Calculated properties

Task: estimate the r²SCAN+rVV10 result for the band of the O-H stretch of weakly hydrogen-bonded OH bonded to three La (the lower in wavenumber of 2 such; one mode per cell) at the reacting site after the step O-HfCl3* + H2O → O-HfCl2(OH)* + HCl (earlier: HfCl4 binds at O-H and loses Cl as HCl) on hydroxylated hexagonal La2O3(0001), with 10.0 OH per nm² (1.2 nm² cell) (remark: not checked against measurements; one of several forms of this termination; the product may have lower forms).
Answer: out-of-plane IR intensity per cell 41 km/mol

Task: estimate the rev-vdW-DF2 result for the band of the symmetric Ga-N stretch of N bonded to three Ga and Hf (mixed with the skeletal bend at Ga bonded to four N; 2 modes per cell) at the reacting site after the step Hf(NMe2)4 → Hf(NMe2)3* + NMe2* on bare (10-10) surface of GaN (simulation cell of 1.0 nm²) (remark: not checked against measurements; the product may have lower forms).
Answer: out-of-plane IR intensity per cell 1.2 km/mol

Task: estimate the DFT (PBEsol) result for the band of the C-N stretch of N bonded to C and Mo (mixed with the rock of CH3 bonded to C; skeletal bend at C bonded to three C and N; the 2nd highest in wavenumber of 3 such; one mode per cell) at the reacting site after the step Si-H* + Mo(NtBu)2(NMe2)2 → Si-Mo(NtBu)2(NMe2)* + HNMe2 on Si(100)-(2×1):H with one H bonded to each Si of every dimer (simulation cell of 1.2 nm²) (remark: not checked against measurements; the product may have lower forms).
Answer: out-of-plane IR intensity per cell 0.0 km/mol

Q: What does rev-vdW-DF2 give for the band of the symmetric C-H stretch of CH3 bonded to Si (3 modes per cell) at the reacting site before the step O-SiMe3* + ZnEt2 → O-ZnEt* + SiMe3Et (earlier: SiMe3(NMe2) binds at O-H and loses NMe2 as HNMe2) on hydroxylated (101) face of α-cristobalite SiO2 with 4.9 OH nm⁻² present as single silanols (simulation cell of 1.6 nm²) (remark: not checked against measurements)?
A: The out-of-plane IR intensity per cell is 2.5 km/mol.

Task: estimate the rev-vdW-DF2 result for the band of the Si-N stretch of NH2 bonded to Ru and Si (mixed with the motion of the slab's own bonds; one mode per cell) at the reacting site after the step Ru(dmbd)(CO)3 → Ru(dmbd)(CO)2* + CO (dmbd = 2,3-dimethylbutadiene) on β-Si3N4(0001) surface terminated with 6.0 NH2 and 6.0 NH per nm² (simulation cell of 1.5 nm²) (remark: not checked against measurements; the product may have lower forms).
Answer: out-of-plane IR intensity per cell 40 km/mol

Q: What does DFT (PBEsol) give for the band of the symmetric Mo-F stretch of F bonded to Mo (one mode per cell) at the reacting site before the step O-MoF5* + H2O → O-MoF4(OH)* + HF (earlier: MoF6 binds at O-H and loses F as HF) on hydroxylated (-111) surface of monoclinic HfO2 with 2.3 terminal OH/nm² and 2.3 bridging OH/nm² (simulation cell of 1.3 nm²) (remark: not checked against measurements; other bonds also changed, which the equation doesn't show)?
A: The out-of-plane IR intensity per cell is 49 km/mol.

Q: What does r²SCAN+rVV10 give for the band of the Al-C stretch of CH3 bonded to Al (one mode per cell) at the reacting site after the step AlMe2(OiPr) → AlMe(OiPr)* + Me* on bare Ru(0001) (1.0 nm² cell) (remark: not checked against measurements; the product may have lower forms)?
A: The out-of-plane IR intensity per cell is 9.9 km/mol.

Q: What does r²SCAN+rVV10 give for the band of the Al-O stretch of OH bonded to Al and Hf (one mode per cell) at the reacting site after the step O-H* + Hf(NMe2)4 → O-Hf(NMe2)3* + HNMe2 on OH/H-terminated AlN(10-10) (one OH on each surface Al, one H on each surface N) (simulation cell of 0.9 nm²) (remark: not checked against measurements; noisy force constants; the product may have lower forms)?
A: The out-of-plane IR intensity per cell is 33 km/mol.

Q: What does DFT (PBEsol) give for the band of the symmetric Co-C stretch of CH bonded to two C and Co (one mode per cell) at the reacting site after the step CoCp(CO)2 → Co(C5H5)(CO)* + CO* on bare iridium (111) substrate (simulation cell of 1.0 nm²) (remark: not checked against measurements; the product may have lower forms)?
A: The out-of-plane IR intensity per cell is 1.1 km/mol.

Task: estimate the rev-vdW-DF2 result for the band of the bend of OH bonded to Ge (the higher in wavenumber of 2 such; one mode per cell) at the reacting site after the step O-H* + HfCl4 → O-HfCl3* + HCl on (OH + H)/Ge(100)-(2×1) with one pair on every dimer and all pairs oriented alike along the row (simulation cell of 1.3 nm²) (remark: not checked against measurements; the product may have lower forms).
Answer: out-of-plane IR intensity per cell 1.4 km/mol

Task: estimate the DFT (PBEsol) result for the band of the bend of OH bonded to Ga and In (mixed with the Si-O stretch of O bonded to Ga and Si; one mode per cell) at the reacting site after the step O-H* + O-SiH3* → (O)2SiH2* + H2 (earlier: SiH3(NiPr2) binds at O-H and loses NiPr2 as HNiPr2) on amorphous InGaZnO4 with a surface OH density of 6.9 nm⁻² (simulation cell of 1.2 nm²) (remark: not checked against measurements; one small patch, and a learned potential made the glass; the product may have lower forms; rough, from few k-points).
Answer: per-cell infrared absorption intensity summed over x and y in the surface plane 14 km/mol

Task: estimate the DFT (PBEsol) result for the band of the symmetric C-H stretch of CH3 bonded to Si (one mode per cell) at the reacting site after the step SiMe3(NMe2) → SiMe3* + NMe2* on bare tungsten (110) substrate (simulation cell of 1.1 nm²) (remark: not checked against measurements; the product may have lower forms).
Answer: out-of-plane IR intensity per cell 6.0 km/mol